When a Ru vacancy in a stack of amorphous Al2O3 between Ru(0001) electrodes (topmost electrode plane facing the oxide at interface 1, 1 O + 9 Ru ligands, Ns = 10.5×10¹³ cm⁻²) is calculated with r2SCAN (remark: one site in one model; includes a wider rearrangement of the stack; not checked against measurements), the formation energy at the electrode's Fermi level (against hcp Ru) is 1.46 eV. When interstitial O in a stack of amorphous SiO₂ between Ru(0001) electrodes with 1.1 more O per nm² (1.2 Å from the outermost atomic plane of the electrode at interface 1, 10.5×10¹³ cm⁻²) is calculated with HSE06 (remark: one site in one model; only metastable here; run without spin; only one void was searched; not checked against measurements), the defect formation energy, EF set by the metal electrode, μ from the total energy of the O₂ molecule is -2.48 eV.